## Ba₂SrP₂O₈ (R3̄m), pair: Ba Sr
PET-MAD, in a cluster expansion on structures that the potential relaxed and DFT didn't results
fraction of antisite defects at 1000 K (ML potential cluster expansion): 65.9 %
energy of ordering from the cluster expansion of a machine-learned force field: -1 meV per atom